[transition-state theory with Eckart tunneling on r2SCAN-D4//ωB97X-D3(BJ)] IrF6 + Al(CH3)2Cl → IrClF5 + Al(CH3)2F (gas-phase ligand exchange) (remark: not checked against measurements; in ωB97M-V at 300 °C it's limited by collisions, so only an upper bound; overstated, as the saddle lies below the reactants; the pair may be trapped as a complex; strong spin-orbit coupling is left out): log10 k at 100 °C (high-pressure limit, k in cm³ molecule⁻¹ s⁻¹) = -9.6, log10 k at 200 °C (high-pressure limit, k in cm³ molecule⁻¹ s⁻¹) = -9.7, log10 k at 300 °C (high-pressure limit, k in cm³ molecule⁻¹ s⁻¹) = -10.0, log10 k at 400 °C (high-pressure limit, k in cm³ molecule⁻¹ s⁻¹) = -10.3
[transition-state theory with Eckart tunneling on r2SCAN-D4//ωB97X-D3(BJ)] oxidative addition reaction Ru(CH2CHCHCH2)(CO)2 + SiH4 → RuH(CH2CHCHCH2)(SiH3)(CO)2 in the gas phase (remark: the same calculation in ωB97M-V missed its lab check on rates; in ωB97M-V at 300 °C it's limited by collisions, so only an upper bound; a far lower saddle may exist; overstated, as the saddle lies below the reactants; may be far slower at low pressure): log10 k at 100 °C (high-pressure limit, k in cm³ molecule⁻¹ s⁻¹) = -9.4, log10 k at 200 °C (high-pressure limit, k in cm³ molecule⁻¹ s⁻¹) = -9.3, log10 k at 300 °C (high-pressure limit, k in cm³ molecule⁻¹ s⁻¹) = -9.3, log10 k at 400 °C (high-pressure limit, k in cm³ molecule⁻¹ s⁻¹) = -9.3
[transition-state theory with Eckart tunneling on PBE0-D3(BJ)//ωB97X-D3(BJ)] gas-phase abstraction Co(tmeda)Cl2 + CH3 → Co(CH3N(CH3)CH2CHN(CH3)CH3)Cl2 + CH4, tmeda: tetramethylethylenediamine (remark: not checked against measurements; spin-contaminated): log10 k at 100 °C (high-pressure limit, k in cm³ molecule⁻¹ s⁻¹) = -16.3, log10 k at 200 °C (high-pressure limit, k in cm³ molecule⁻¹ s⁻¹) = -15.7, log10 k at 300 °C (high-pressure limit, k in cm³ molecule⁻¹ s⁻¹) = -15.3, log10 k at 400 °C (high-pressure limit, k in cm³ molecule⁻¹ s⁻¹) = -15.0
[transition-state theory with Eckart tunneling on ωB97M-V//ωB97X-D3(BJ)] the gas-phase oxidative addition RhCl(PF3)2 + Si2H6 → Rh(SiH3)2Cl(PF3)2 (remark: this method missed its lab check on rates; in ωB97M-V at 300 °C it's limited by collisions, so only an upper bound; overstated, as the saddle lies below the reactants; may be far slower at low pressure): log10 k at 100 °C (high-pressure limit, k in cm³ molecule⁻¹ s⁻¹) = -9.5, log10 k at 200 °C (high-pressure limit, k in cm³ molecule⁻¹ s⁻¹) = -9.5, log10 k at 300 °C (high-pressure limit, k in cm³ molecule⁻¹ s⁻¹) = -9.4, log10 k at 400 °C (high-pressure limit, k in cm³ molecule⁻¹ s⁻¹) = -9.5
[transition-state theory with Eckart tunneling on ωB97M-V//ωB97X-D3(BJ) (ωB97X-V for some structures)] MoF6 + TiCl4 → MoClF5 + TiCl3F (gas-phase ligand exchange) (remark: not checked against measurements): log10 k at 100 °C (high-pressure limit, k in cm³ molecule⁻¹ s⁻¹) = -21.1, log10 k at 200 °C (high-pressure limit, k in cm³ molecule⁻¹ s⁻¹) = -19.7, log10 k at 300 °C (high-pressure limit, k in cm³ molecule⁻¹ s⁻¹) = -18.8, log10 k at 400 °C (high-pressure limit, k in cm³ molecule⁻¹ s⁻¹) = -18.2
[transition-state theory with Eckart tunneling on ωB97M-V//ωB97X-D3(BJ)] VCl4 + Al(CH3)3 → V(CH3)Cl3 + Al(CH3)2Cl (gas-phase ligand exchange) (remark: not checked against measurements; part of the path wasn't followed, so the barrier may be higher; overstated, as the saddle lies below the reactants): log10 k at 100 °C (high-pressure limit, k in cm³ molecule⁻¹ s⁻¹) = -13.3, log10 k at 200 °C (high-pressure limit, k in cm³ molecule⁻¹ s⁻¹) = -13.6, log10 k at 300 °C (high-pressure limit, k in cm³ molecule⁻¹ s⁻¹) = -13.8, log10 k at 400 °C (high-pressure limit, k in cm³ molecule⁻¹ s⁻¹) = -13.9
[transition-state theory with Eckart tunneling on r2SCAN-D4//ωB97X-D3(BJ)] the gas-phase oxidative addition RhCl(CO)2 + Si2H6 → Rh(SiH3)2Cl(CO)2 (remark: the same calculation in ωB97M-V missed its lab check on rates; in ωB97M-V at 300 °C it's limited by collisions, so only an upper bound; overstated, as the saddle lies below the reactants; may be far slower at low pressure): log10 k at 100 °C (high-pressure limit, k in cm³ molecule⁻¹ s⁻¹) = -9.5, log10 k at 200 °C (high-pressure limit, k in cm³ molecule⁻¹ s⁻¹) = -9.4, log10 k at 300 °C (high-pressure limit, k in cm³ molecule⁻¹ s⁻¹) = -9.4, log10 k at 400 °C (high-pressure limit, k in cm³ molecule⁻¹ s⁻¹) = -9.5
[transition-state theory with Eckart tunneling on ωB97M-V//ωB97X-D3(BJ)] gas-phase addition of H2 to MoOCl3 to form MoH(OH)Cl3 (remark: not checked against measurements; may be far slower at low pressure): log10 k at 100 °C (high-pressure limit, k in cm³ molecule⁻¹ s⁻¹) = -34.8, log10 k at 200 °C (high-pressure limit, k in cm³ molecule⁻¹ s⁻¹) = -30.3, log10 k at 300 °C (high-pressure limit, k in cm³ molecule⁻¹ s⁻¹) = -27.2, log10 k at 400 °C (high-pressure limit, k in cm³ molecule⁻¹ s⁻¹) = -25.0
[transition-state theory with Eckart tunneling on ωB97M-V//ωB97X-D3(BJ)] BCl3 + Si2H6 → BHCl2 + SiH3SiH2Cl (gas-phase ligand exchange) (remark: not checked against measurements): log10 k at 100 °C (high-pressure limit, k in cm³ molecule⁻¹ s⁻¹) = -27.4, log10 k at 200 °C (high-pressure limit, k in cm³ molecule⁻¹ s⁻¹) = -24.5, log10 k at 300 °C (high-pressure limit, k in cm³ molecule⁻¹ s⁻¹) = -22.6, log10 k at 400 °C (high-pressure limit, k in cm³ molecule⁻¹ s⁻¹) = -21.3
[transition-state theory with Eckart tunneling on PW6B95-D3(BJ)//ωB97X-D3(BJ)] the gas-phase reaction MoO2Br2 + Si(OH)(CH3)(OSiH3)2 → MoO(OSi(CH3)(OSiH3)2)(OH)Br2, second reactant: a molecular model of a silanol beside a methyl; surface modeled: a low-k organosilicate (remark: not checked against measurements): log10 k at 100 °C (high-pressure limit, k in cm³ molecule⁻¹ s⁻¹) = -24.4, log10 k at 200 °C (high-pressure limit, k in cm³ molecule⁻¹ s⁻¹) = -23.0, log10 k at 300 °C (high-pressure limit, k in cm³ molecule⁻¹ s⁻¹) = -22.1, log10 k at 400 °C (high-pressure limit, k in cm³ molecule⁻¹ s⁻¹) = -21.4
[transition-state theory with Eckart tunneling on PW6B95-D3(BJ)//ωB97X-D3(BJ)] the gas-phase protolysis NiCl2 + HCOOH → Ni(HCOO)Cl + HCl (remark: the same calculation in ωB97M-V missed its lab check on rates; overstated, as the saddle lies below the reactants): log10 k at 100 °C (high-pressure limit, k in cm³ molecule⁻¹ s⁻¹) = -11.2, log10 k at 200 °C (high-pressure limit, k in cm³ molecule⁻¹ s⁻¹) = -11.6, log10 k at 300 °C (high-pressure limit, k in cm³ molecule⁻¹ s⁻¹) = -11.9, log10 k at 400 °C (high-pressure limit, k in cm³ molecule⁻¹ s⁻¹) = -12.0
[transition-state theory with Eckart tunneling on PW6B95-D3(BJ)//ωB97X-D3(BJ)] protolytic elimination of HCl from SnCl4 + N2H4 to form Sn(NH2NH)Cl3 in the gas phase (remark: the same calculation in ωB97M-V missed its lab check on rates): log10 k at 100 °C (high-pressure limit, k in cm³ molecule⁻¹ s⁻¹) = -21.7, log10 k at 200 °C (high-pressure limit, k in cm³ molecule⁻¹ s⁻¹) = -20.0, log10 k at 300 °C (high-pressure limit, k in cm³ molecule⁻¹ s⁻¹) = -18.9, log10 k at 400 °C (high-pressure limit, k in cm³ molecule⁻¹ s⁻¹) = -18.1
[transition-state theory with Eckart tunneling on PBE0-D3(BJ)//ωB97X-D3(BJ)] the gas-phase reaction HF + Si(NH2)(OSiH3)3 → NH3 + SiF(OSiH3)3, second reactant: a molecular model of an amino group on oxide; surface modeled: silicon oxynitride (remark: not checked against measurements; overstated, as the saddle lies below the reactants): log10 k at 100 °C (high-pressure limit, k in cm³ molecule⁻¹ s⁻¹) = -16.6, log10 k at 200 °C (high-pressure limit, k in cm³ molecule⁻¹ s⁻¹) = -16.2, log10 k at 300 °C (high-pressure limit, k in cm³ molecule⁻¹ s⁻¹) = -15.9, log10 k at 400 °C (high-pressure limit, k in cm³ molecule⁻¹ s⁻¹) = -15.7
[transition-state theory with Eckart tunneling on ωB97M-V//ωB97X-D3(BJ)] gas-phase reaction HCl + Si(NH2)3 → H + SiCl(NH2)3, second reactant: a molecular model of a K centre, which is a threefold Si with an unpaired electron; surface modeled: silicon nitride (remark: not checked against measurements): log10 k at 100 °C (high-pressure limit, k in cm³ molecule⁻¹ s⁻¹) = -18.0, log10 k at 200 °C (high-pressure limit, k in cm³ molecule⁻¹ s⁻¹) = -16.9, log10 k at 300 °C (high-pressure limit, k in cm³ molecule⁻¹ s⁻¹) = -16.2, log10 k at 400 °C (high-pressure limit, k in cm³ molecule⁻¹ s⁻¹) = -15.7
[transition-state theory with Eckart tunneling on PW6B95-D3(BJ)//ωB97X-D3(BJ)] GeCl4 + Al(CH3)3 → GeCl3CH3 + Al(CH3)2Cl (gas-phase ligand exchange) (remark: not checked against measurements): log10 k at 100 °C (high-pressure limit, k in cm³ molecule⁻¹ s⁻¹) = -21.3, log10 k at 200 °C (high-pressure limit, k in cm³ molecule⁻¹ s⁻¹) = -20.0, log10 k at 300 °C (high-pressure limit, k in cm³ molecule⁻¹ s⁻¹) = -19.0, log10 k at 400 °C (high-pressure limit, k in cm³ molecule⁻¹ s⁻¹) = -18.4
[transition-state theory with Eckart tunneling on CCSD(T)//ωB97X-D3(BJ)] gas-phase abstraction reaction of ZnCl2 with CH3 to give ZnCl and CH3Cl (remark: this method's rates of abstraction were about tenfold off measurements; its basis overbinds saddles with such heavy atoms, so the barrier is probably too low): log10 k at 100 °C (high-pressure limit, k in cm³ molecule⁻¹ s⁻¹) = -26.5, log10 k at 200 °C (high-pressure limit, k in cm³ molecule⁻¹ s⁻¹) = -23.3, log10 k at 300 °C (high-pressure limit, k in cm³ molecule⁻¹ s⁻¹) = -21.2, log10 k at 400 °C (high-pressure limit, k in cm³ molecule⁻¹ s⁻¹) = -19.7
[transition-state theory with Eckart tunneling on CCSD(T)//ωB97X-D3(BJ)] oxidative addition reaction W(CO)5 + H2O → WH(OH)(CO)5 in the gas phase (remark: the same calculation in ωB97M-V missed its lab check on rates; may be far slower at low pressure; its basis overbinds saddles with such heavy atoms, so the barrier is probably too low): log10 k at 100 °C (high-pressure limit, k in cm³ molecule⁻¹ s⁻¹) = -23.7, log10 k at 200 °C (high-pressure limit, k in cm³ molecule⁻¹ s⁻¹) = -21.4, log10 k at 300 °C (high-pressure limit, k in cm³ molecule⁻¹ s⁻¹) = -19.8, log10 k at 400 °C (high-pressure limit, k in cm³ molecule⁻¹ s⁻¹) = -18.7
[transition-state theory with Eckart tunneling on PW6B95-D3(BJ)//ωB97X-D3(BJ)] the gas-phase ligand exchange SiH3N(CH3)2 + Al(C2H5)3 → SiH3CH2CH3 + Al(N(CH3)2)(C2H5)2 (remark: not checked against measurements; overstated, as the saddle lies below the reactants): log10 k at 100 °C (high-pressure limit, k in cm³ molecule⁻¹ s⁻¹) = -17.1, log10 k at 200 °C (high-pressure limit, k in cm³ molecule⁻¹ s⁻¹) = -17.1, log10 k at 300 °C (high-pressure limit, k in cm³ molecule⁻¹ s⁻¹) = -16.9, log10 k at 400 °C (high-pressure limit, k in cm³ molecule⁻¹ s⁻¹) = -16.8
[transition-state theory with Eckart tunneling on ωB97M-V//ωB97X-D3(BJ)] gas-phase silylation Rh(hfac)(CO)2 + Si2H6 → Rh(SiH3)(CO)2 + SiH3OC(CF3)(CHC(CF3)(O)), hfac: hexafluoroacetylacetonate (remark: not checked against measurements): log10 k at 100 °C (high-pressure limit, k in cm³ molecule⁻¹ s⁻¹) = -25.9, log10 k at 200 °C (high-pressure limit, k in cm³ molecule⁻¹ s⁻¹) = -23.6, log10 k at 300 °C (high-pressure limit, k in cm³ molecule⁻¹ s⁻¹) = -22.0, log10 k at 400 °C (high-pressure limit, k in cm³ molecule⁻¹ s⁻¹) = -21.0
[transition-state theory with Eckart tunneling on CCSD(T)//ωB97X-D3(BJ)] silylation channel of the gas-phase TiI4 + SiH2Cl2 reaction leading to Ti(SiHCl2)I3 + HI (remark: not checked against measurements; its basis overbinds saddles with such heavy atoms, so the barrier is probably too low): log10 k at 100 °C (high-pressure limit, k in cm³ molecule⁻¹ s⁻¹) = -41.6, log10 k at 200 °C (high-pressure limit, k in cm³ molecule⁻¹ s⁻¹) = -35.7, log10 k at 300 °C (high-pressure limit, k in cm³ molecule⁻¹ s⁻¹) = -31.8, log10 k at 400 °C (high-pressure limit, k in cm³ molecule⁻¹ s⁻¹) = -29.1
[transition-state theory with Eckart tunneling on ωB97M-V//ωB97X-D3(BJ)] the gas-phase reaction MoCl5 + cyclo[NHSiH2NHSiH2] → Mo(cyclo[NSiH2NHSiH2])Cl4 + HCl, second reactant: a molecular model of a silazane ring of two Si; surface modeled: silicon nitride (remark: not checked against measurements; a structure keeps a stray imaginary mode): log10 k at 100 °C (high-pressure limit, k in cm³ molecule⁻¹ s⁻¹) = -14.8, log10 k at 200 °C (high-pressure limit, k in cm³ molecule⁻¹ s⁻¹) = -15.0, log10 k at 300 °C (high-pressure limit, k in cm³ molecule⁻¹ s⁻¹) = -15.0, log10 k at 400 °C (high-pressure limit, k in cm³ molecule⁻¹ s⁻¹) = -15.0
[transition-state theory with Eckart tunneling on PBE0-D3(BJ)//ωB97X-D3(BJ)] silylation channel of the gas-phase Rh(CH2CHCH2)(CO)2 + SiH4 reaction leading to Rh(SiH3)(CO)2 + CH3CHCH2 (remark: not checked against measurements): log10 k at 100 °C (high-pressure limit, k in cm³ molecule⁻¹ s⁻¹) = -19.3, log10 k at 200 °C (high-pressure limit, k in cm³ molecule⁻¹ s⁻¹) = -18.0, log10 k at 300 °C (high-pressure limit, k in cm³ molecule⁻¹ s⁻¹) = -17.2, log10 k at 400 °C (high-pressure limit, k in cm³ molecule⁻¹ s⁻¹) = -16.5
[transition-state theory with Eckart tunneling on PBE0-D3(BJ)//ωB97X-D3(BJ)] protolytic elimination of HCl from WOCl4 + H2O2 to form WO(OOH)Cl3 in the gas phase (remark: the same calculation in ωB97M-V missed its lab check on rates): log10 k at 100 °C (high-pressure limit, k in cm³ molecule⁻¹ s⁻¹) = -17.0, log10 k at 200 °C (high-pressure limit, k in cm³ molecule⁻¹ s⁻¹) = -16.4, log10 k at 300 °C (high-pressure limit, k in cm³ molecule⁻¹ s⁻¹) = -16.0, log10 k at 400 °C (high-pressure limit, k in cm³ molecule⁻¹ s⁻¹) = -15.7
[transition-state theory with Eckart tunneling on PBE0-D3(BJ)//ωB97X-D3(BJ)] the gas-phase ligand exchange BCl3 + BH3 → BHCl2 + BH2Cl (remark: not checked against measurements; overstated, as the saddle lies below the reactants): log10 k at 100 °C (high-pressure limit, k in cm³ molecule⁻¹ s⁻¹) = -11.0, log10 k at 200 °C (high-pressure limit, k in cm³ molecule⁻¹ s⁻¹) = -11.4, log10 k at 300 °C (high-pressure limit, k in cm³ molecule⁻¹ s⁻¹) = -11.6, log10 k at 400 °C (high-pressure limit, k in cm³ molecule⁻¹ s⁻¹) = -11.7
[transition-state theory with Eckart tunneling on r2SCAN-D4//ωB97X-D3(BJ)] gas-phase ligand exchange Ru(C2H5)Cp(CO)2 + AlH(CH3)2 → RuHCp(CO)2 + Al(C2H5)(CH3)2 (remark: not checked against measurements): log10 k at 100 °C (high-pressure limit, k in cm³ molecule⁻¹ s⁻¹) = -30.3, log10 k at 200 °C (high-pressure limit, k in cm³ molecule⁻¹ s⁻¹) = -27.2, log10 k at 300 °C (high-pressure limit, k in cm³ molecule⁻¹ s⁻¹) = -25.2, log10 k at 400 °C (high-pressure limit, k in cm³ molecule⁻¹ s⁻¹) = -23.7
[transition-state theory with Eckart tunneling on PBE0-D3(BJ)//ωB97X-D3(BJ)] the gas-phase reaction HfCl4 + cyclo[OSiH2OSiH2OSiH2OSiH2] → Hf(OSiH2OSiH2OSiH2OSiH2Cl)Cl3, second reactant: a molecular model of a siloxane ring of four Si; surface modeled: silica (remark: not checked against measurements; another of the model's groups binds in the highest saddle, which may lie too low): log10 k at 100 °C (high-pressure limit, k in cm³ molecule⁻¹ s⁻¹) = -20.5, log10 k at 200 °C (high-pressure limit, k in cm³ molecule⁻¹ s⁻¹) = -19.5, log10 k at 300 °C (high-pressure limit, k in cm³ molecule⁻¹ s⁻¹) = -18.8, log10 k at 400 °C (high-pressure limit, k in cm³ molecule⁻¹ s⁻¹) = -18.2
[transition-state theory with Eckart tunneling on PBE0-D3(BJ)//ωB97X-D3(BJ)] gas-phase ligand exchange Ru(C2H5)Cp(CO)2 + Al(CH3)3 → Ru(CH3)Cp(CO)2 + Al(C2H5)(CH3)2 (remark: not checked against measurements; a lower saddle may exist): log10 k at 100 °C (high-pressure limit, k in cm³ molecule⁻¹ s⁻¹) = -34.5, log10 k at 200 °C (high-pressure limit, k in cm³ molecule⁻¹ s⁻¹) = -30.6, log10 k at 300 °C (high-pressure limit, k in cm³ molecule⁻¹ s⁻¹) = -28.0, log10 k at 400 °C (high-pressure limit, k in cm³ molecule⁻¹ s⁻¹) = -26.2
[transition-state theory with Eckart tunneling on PBE0-D3(BJ)//ωB97X-D3(BJ)] the gas-phase ligand exchange TiI4 + SiH3N(CH3)2 → Ti(N(CH3)2)I3 + SiH3I (remark: not checked against measurements): log10 k at 100 °C (high-pressure limit, k in cm³ molecule⁻¹ s⁻¹) = -22.6, log10 k at 200 °C (high-pressure limit, k in cm³ molecule⁻¹ s⁻¹) = -21.1, log10 k at 300 °C (high-pressure limit, k in cm³ molecule⁻¹ s⁻¹) = -20.1, log10 k at 400 °C (high-pressure limit, k in cm³ molecule⁻¹ s⁻¹) = -19.3
[transition-state theory with Eckart tunneling on PBE0-D3(BJ)//ωB97X-D3(BJ)] MoCl5 + BH3 → MoHCl4 + BH2Cl (gas-phase ligand exchange) (remark: not checked against measurements; in ωB97M-V at 300 °C it's limited by collisions, so only an upper bound; overstated, as the saddle lies below the reactants): log10 k at 100 °C (high-pressure limit, k in cm³ molecule⁻¹ s⁻¹) = -9.2, log10 k at 200 °C (high-pressure limit, k in cm³ molecule⁻¹ s⁻¹) = -9.2, log10 k at 300 °C (high-pressure limit, k in cm³ molecule⁻¹ s⁻¹) = -9.3, log10 k at 400 °C (high-pressure limit, k in cm³ molecule⁻¹ s⁻¹) = -9.6
[transition-state theory with Eckart tunneling on PW6B95-D3(BJ)//ωB97X-D3(BJ)] gas-phase reaction of TiCl4 with CH3CH(CH3)OH to form Ti(CH3CH(CH3)O)Cl3 by proton transfer and HCl elimination (remark: the same calculation in ωB97M-V missed its lab check on rates): log10 k at 100 °C (high-pressure limit, k in cm³ molecule⁻¹ s⁻¹) = -16.7, log10 k at 200 °C (high-pressure limit, k in cm³ molecule⁻¹ s⁻¹) = -16.3, log10 k at 300 °C (high-pressure limit, k in cm³ molecule⁻¹ s⁻¹) = -16.1, log10 k at 400 °C (high-pressure limit, k in cm³ molecule⁻¹ s⁻¹) = -15.9
[transition-state theory with Eckart tunneling on PW6B95-D3(BJ)//ωB97X-D3(BJ)] protolytic elimination of CH4 from Ga(CH3)3 + CH3OH to form Ga(CH3O)(CH3)2 in the gas phase (remark: the same calculation in ωB97M-V missed its lab check on rates): log10 k at 100 °C (high-pressure limit, k in cm³ molecule⁻¹ s⁻¹) = -19.0, log10 k at 200 °C (high-pressure limit, k in cm³ molecule⁻¹ s⁻¹) = -18.0, log10 k at 300 °C (high-pressure limit, k in cm³ molecule⁻¹ s⁻¹) = -17.3, log10 k at 400 °C (high-pressure limit, k in cm³ molecule⁻¹ s⁻¹) = -16.7
[transition-state theory with Eckart tunneling on ωB97M-V//ωB97X-D3(BJ)] gas-phase reaction Hf(N(CH3)2)4 + SiH3NHSiH3 → Hf(N(SiH3)2)(N(CH3)2)3 + HN(CH3)2, second reactant: a molecular model of an imide bridge; surface modeled: silicon nitride (remark: not checked against measurements; overstated, as the saddle lies below the reactants): log10 k at 100 °C (high-pressure limit, k in cm³ molecule⁻¹ s⁻¹) = -15.9, log10 k at 200 °C (high-pressure limit, k in cm³ molecule⁻¹ s⁻¹) = -16.0, log10 k at 300 °C (high-pressure limit, k in cm³ molecule⁻¹ s⁻¹) = -16.0, log10 k at 400 °C (high-pressure limit, k in cm³ molecule⁻¹ s⁻¹) = -15.9